DFT results

- Si substituting for Rh at the Σ5 (310)[001] symmetric tilt grain boundary in RhAl with the CsCl structure, X_Rh substitutional at the GB, distance to GB plane 2.1 Å, one X atom per 0.84 nm²: r²SCAN (remark: not checked against measurements) E_seg relative to a substitutional site in bulk RhAl (negative if bound) -0.94 eV